SrZr3O (Cmcm)
functional: r2SCAN meta-GGA
remark: the magnetic order is undecided
site magnetic moment (max.): 0.04 Bohr magnetons
saturation magnetization: 0.02 T
spin polarization ratio at the Fermi energy (absolute value): 24 %

triclinic Ir7MoN16 (P1, no. 1)
functional: HSEsol
site magnetic moment (max.): 0.54 Bohr magnetons
saturation magnetization: 0.00 T
energy change from FM to the most stable non-FM ordering: -1 meV per magnetic atom

trigonal Ti3NiZn2 (P-3m1, no. 164)
functional: r2SCAN+rVV10
site magnetic moment (max.): 0.76 Bohr magnetons
saturation magnetization: 0.31 T
spin polarization ratio at the Fermi energy (absolute value): 10 %
energy change from FM to the most stable non-FM ordering: 9 meV per magnetic atom

SrY2O2 (I4/mmm)
functional: r2SCAN+rVV10
remark: the magnetic order is undecided
site magnetic moment (max.): 0.12 Bohr magnetons
saturation magnetization: 0.02 T
spin polarization ratio at the Fermi energy (absolute value): 10 %